We ran r2SCAN with HSE06 band edges on a Sb substitutional on Sn in Al2Sn(BO3)2F2 in I41/amd (remark: further charges may be stable) and found that its E_ZPL (hole capture, initial charge 0) is 3.43 eV, its relaxation energy for hole capture in charge state 0 is 2.01 eV, its mean phonon energy ħω for hole capture at q = 0 is 48 meV, its HR factor S, lower limit (h⁺ capture, charge state 0) is 42.3, its classical nonradiative hole-trapping barrier (defect charge 0 before capture) is 0.25 eV and its luminescence peak if a centre of charge 0 captures a hole radiatively is 1.42 eV. When vacancy-mediated S diffusion on the O sublattice in hexagonal lanthanum sesquioxide (q = 0) is calculated with HSE06 (remark: At the highest saddle the closed shell isn't the lowest electronic state; In r2SCAN a state with 2 unpaired electrons is lower at the lowest form or the saddle, and no path was calculated in it; this method missed its lab check), the energy barrier for diffusion within the (0 0 1) plane is 3.16 eV. We ran r2SCAN on the (102) surface of CoPd3 in P4/mmm (ending in Pd over CoPd) and found that its surface formation energy is 1.55 J m-2. When an O substitutional on F in Ag2Zn3F8 in C2/m (most favourable growth environment for this defect, position 4i, (x, y, z) = (0.1, 0, 0.67)) is calculated with r2SCAN with HSE06 band edges (remark: further charges may be stable), the E_form (E_F at midgap) is 1.35 eV.